{"compound": "Ta3Si2 (tantalum silicide)", "space_group": "P4/mbm", "system": "(201)-oriented surface", "method": "r2SCAN+rVV10", "surface energy σ [J m-2]": 2.44}
{"compound": "Fe7Pt intermetallic", "space_group": "Im-3m", "system": "(100)-oriented surface", "method": "r2SCAN", "surface energy σ [J m-2]": 2.48}
{"compound": "(100) Ga2TeS2 surface", "space_group": "Cc", "method": "r2SCAN+rVV10", "remark": "may be polar", "surface energy σ [J m-2]": 0.45}
{"compound": "Tc3Ru intermetallic", "space_group": "Pm-3m", "system": "(221)-oriented surface", "method": "r2SCAN", "surface energy σ [J m-2]": 2.73}
{"compound": "Ni3AlO6 (nickel aluminum oxide)", "space_group": "R3", "system": "(10-17)-oriented surface", "method": "r2SCAN", "surface energy σ [J m-2]": 1.52}
{"compound": "Dy6IrSe5", "space_group": "C2/m", "system": "(11-1) surface", "method": "r2SCAN", "surface energy σ [J m-2]": 0.78}
{"compound": "LaCo3Ga2", "space_group": "P6/mmm", "system": "(10-10) surface", "method": "r2SCAN", "surface energy σ [J m-2]": 1.47}
{"compound": "(101) scandium digermanide surface", "space_group": "Cmcm", "method": "r2SCAN", "surface energy σ [J m-2]": 1.10}
{"compound": "In4As3Se", "space_group": "I-42m", "system": "(111) surface", "method": "r2SCAN+rVV10", "surface energy σ [J m-2]": 0.49}
{"compound": "(11-22) SbTe2 surface", "space_group": "P-3m1", "method": "r2SCAN+rVV10", "remark": "perhaps lowered by a distortion", "surface energy σ [J m-2]": 0.27}
{"compound": "(331) cubic zinc telluride surface", "method": "r2SCAN+rVV10", "remark": "may be polar", "surface energy σ [J m-2]": 0.60, "measured": "ZnTe (F-43m): surface energy 0.56 J/m² ((110) face, fracture energy, fracture experiments)"}
{"compound": "(310) filled β-Mn-type Mo3Pd2N surface", "method": "r2SCAN", "surface energy σ [J m-2]": 2.62}